compound & functional & remark & standard deviation over sites of the lowest single-hop barrier (charge +1, F moves to another place) [eV] \\
\hline
fluorine substituting for oxygen in amorphous InGaZnO$_{4}$ generated with a cooling rate of 3 K/ps & HSE06 & a learned potential made the glass; not checked against measurements; a lower hop is often missed; one hop doesn't show how mobile it is & 0.71 \\